First-principles data

| formula | symmetry | system | functional | remark | a_iso(¹⁷O) [MHz] | ¹⁷O dipolar hyperfine coupling T (A∥ = a_iso + 2T) [MHz] |
|---|---|---|---|---|---|---|
| monoclinic hafnium oxide | P21/c, #14 | Ca_Hf-S_O, charge +1, spin 1/2, on the O site with 3 Hf at a mean 2.08 Å, about C1 symmetry, nucleus: O with 3 Hf at 2.07 to 2.27 Å and 1 Ca at 2.33 Å, 3.27 Å from the atom with the most spin | r²SCAN on HSE06 geometries | this charge is never the stable one; in a test radical the isotropic part was over 25% off the all-electron value | -4.33 | -2.65 |